Computed values

compound  symmetry  system  functional  result
LaRhGa  C2/m  on the lattice of LaCuGa  PBEsol  D(E) averaged from about 0.2 eV below to about 0.2 eV above E_F 0.760 states/eV per atom; free-carrier plasma energy averaged over all directions 3.652 eV; ρ × λ (directional average) 14.21 10⁻¹⁶ Ω m²
BaRhAsO₆  P312  -  HSE06  volume per atom 14 Å³/atom